Crystal & Space group & Theory & Result \\
\hline
tetragonal Na$_2$Ni(NH$_3$)$_2$(NH$_2$)$_4$ & I4/m, #87 & r2SCAN+rVV10 & avg. Bader charge (Na) 0.87 e; avg. Bader charge (Ni) 0.76 e; avg. Bader charge (N) -1.21 e; avg. Bader charge (H) 0.34 e \\
orthorhombic LaNbRh$_2$Bi$_2$ & Pmn2$_1$, #31 & r2SCAN & avg. Bader charge (La) 1.43 e; avg. Bader charge (Nb) 1.30 e; avg. Bader charge (Rh) -1.05 e; avg. Bader charge (Bi) -0.31 e \\
orthorhombic La$_4$Au$_2$O$_9$ & Pbcn, #60 & r2SCAN & avg. Bader charge (La) 2.17 e; avg. Bader charge (Au) 1.04 e; avg. Bader charge (O) -1.19 e \\
tetragonal Hf$_2$TiRh & P4/mmm, #123 & r2SCAN & avg. Bader charge (Hf) 0.73 e; avg. Bader charge (Ti) 0.37 e; avg. Bader charge (Rh) -1.82 e \\
Cs2PaI6 & Fm-3m & r2SCAN+rVV10 & avg. Bader charge (Cs) 0.85 e; avg. Bader charge (Pa) 2.09 e; avg. Bader charge (I) -0.63 e \\
orthorhombic Sc$_6$CoCu$_5$ & Immm, #71 & r2SCAN & avg. Bader charge (Sc) 1.48 e; avg. Bader charge (Co) -1.58 e; avg. Bader charge (Cu) -1.46 e \\
hexagonal Zr$_5$Si$_3$Bi & P6$_3$/mcm, #193 & r2SCAN & avg. Bader charge (Zr) 1.19 e; avg. Bader charge (Si) -1.70 e; avg. Bader charge (Bi) -0.87 e \\
tetragonal SrAu$_2$P & I$\bar{4}$m2, #119 & r2SCAN & avg. Bader charge (Sr) 1.47 e; avg. Bader charge (Au) -0.56 e; avg. Bader charge (P) -0.35 e \\
monoclinic La$_6$Bi$_5$Se & C2/m, #12 & r2SCAN+rVV10 & avg. Bader charge (La) 1.56 e; avg. Bader charge (Bi) -1.58 e; avg. Bader charge (Se) -1.43 e \\
monoclinic ordered YTe$_{0.25}$Se$_{0.25}$S$_{0.5}$ & P2/m, #10 & r2SCAN & avg. Bader charge (Y) 1.68 e; avg. Bader charge (Te) -1.45 e; avg. Bader charge (Se) -1.53 e; avg. Bader charge (S) -1.86 e \\
orthorhombic CuAl & Pmma, #51 & r2SCAN & avg. Bader charge (Cu) -1.21 e; avg. Bader charge (Al) 1.21 e \\
monoclinic Ag$_3$Sb$_4$Te$_8$ & C2/m, #12 & r2SCAN+rVV10 & avg. Bader charge (Ag) 0.21 e; avg. Bader charge (Sb) 0.55 e; avg. Bader charge (Te) -0.35 e \\
tetragonal La$_2$Pt$_4$InSb$_3$ & P$\bar{4}$m2, #115 & r2SCAN & avg. Bader charge (La) 1.64 e; avg. Bader charge (Pt) -1.16 e; avg. Bader charge (In) 0.56 e; avg. Bader charge (Sb) 0.27 e \\
Th2RhB10 & Pbam & r2SCAN & avg. Bader charge (Th) 2.07 e; avg. Bader charge (Rh) -0.48 e; avg. Bader charge (B) -0.37 e \\
orthorhombic TlBa$_4$SbO$_8$ & Cmmm, #65 & r2SCAN & avg. Bader charge (Tl) 1.57 e; avg. Bader charge (Ba) 1.56 e; avg. Bader charge (Sb) 2.98 e; avg. Bader charge (O) -1.35 e \\
monoclinic Rh$_2$Pt$_2$Zn & C2/m, #12 & r2SCAN & avg. Bader charge (Rh) 0.02 e; avg. Bader charge (Pt) -0.35 e; avg. Bader charge (Zn) 0.65 e \\
orthorhombic Y$_2$As & Pnma, #62 & r2SCAN+rVV10 & avg. Bader charge (Y) 1.06 e; avg. Bader charge (As) -2.12 e \\
orthorhombic Zn$_2$(OH)$_3$Cl & Pnma, #62 & r2SCAN & avg. Bader charge (Zn) 1.37 e; avg. Bader charge (O) -1.26 e; avg. Bader charge (H) 0.59 e; avg. Bader charge (Cl) -0.72 e \\
rhombohedral BaAg$_6$Cl$_{12}$ & R$\bar{3}$, #148 & r2SCAN+rVV10 & avg. Bader charge (Ag) 0.77 e; avg. Bader charge (Ba) 1.67 e; avg. Bader charge (Cl) -0.53 e \\
hexagonal Pd$_2$SnTe & P$\bar{6}$m2, #187 & r2SCAN & avg. Bader charge (Pd) -0.36 e; avg. Bader charge (Sn) 0.75 e; avg. Bader charge (Te) -0.03 e \\
orthorhombic La$_2$Zn$_3$Al & Fmmm, #69 & r2SCAN & avg. Bader charge (La) 1.37 e; avg. Bader charge (Zn) -0.84 e; avg. Bader charge (Al) -0.23 e \\
Y2MnIr3P4 & P-4m2 & r2SCAN & avg. Bader charge (Y) 1.79 e; avg. Bader charge (Mn) 0.73 e; avg. Bader charge (Ir) -0.84 e; avg. Bader charge (P) -0.45 e \\
La2Pd2Ag & P4/mbm & r2SCAN & avg. Bader charge (La) 1.47 e; avg. Bader charge (Pd) -1.14 e; avg. Bader charge (Ag) -0.65 e \\
cubic ScCoRhIn & F$\bar{4}$3m, #216 & r2SCAN & avg. Bader charge (Sc) 1.55 e; avg. Bader charge (Co) -0.45 e; avg. Bader charge (Rh) -1.29 e; avg. Bader charge (In) 0.18 e \\
tetragonal Hf$_4$RhZn$_3$ & P4/mmm, #123 & r2SCAN & avg. Bader charge (Hf) 1.23 e; avg. Bader charge (Rh) -1.75 e; avg. Bader charge (Zn) -1.06 e \\
monoclinic Ba$_3$Sn$_2$Bi$_2$ & C2/m, #12 & r2SCAN+rVV10 & avg. Bader charge (Ba) 1.22 e; avg. Bader charge (Sn) -0.77 e; avg. Bader charge (Bi) -1.07 e \\
HfRu6P4 & P-6m2 & r2SCAN & avg. Bader charge (Hf) 1.89 e; avg. Bader charge (Ru) -0.07 e; avg. Bader charge (P) -0.37 e \\
rhombohedral Cs$_3$Mn$_2$Br$_8$ & R$\bar{3}$m, #166 & r2SCAN+U+rVV10 & avg. Bader charge (Cs) 0.86 e; avg. Bader charge (Mn) 1.32 e; avg. Bader charge (Br) -0.65 e \\
rhombohedral V$_3$Ru$_4$Si & R$\bar{3}$m, #166 & r2SCAN & avg. Bader charge (V) 1.12 e; avg. Bader charge (Ru) -0.94 e; avg. Bader charge (Si) 0.41 e \\
tetragonal Hf$_3$NbRh$_2$ & P4/mmm, #123 & r2SCAN & avg. Bader charge (Hf) 1.25 e; avg. Bader charge (Nb) -0.54 e; avg. Bader charge (Rh) -1.61 e \\
monoclinic Bi$_2$CoMnO$_6$ & C2/c, #15 & r2SCAN+U & avg. Bader charge (Bi) 1.95 e; avg. Bader charge (Co) 1.43 e; avg. Bader charge (Mn) 1.99 e; avg. Bader charge (O) -1.22 e \\
tetragonal Y$_5$Ru$_3$ & I4/mcm, #140 & r2SCAN & avg. Bader charge (Y) 1.38 e; avg. Bader charge (Ru) -2.30 e \\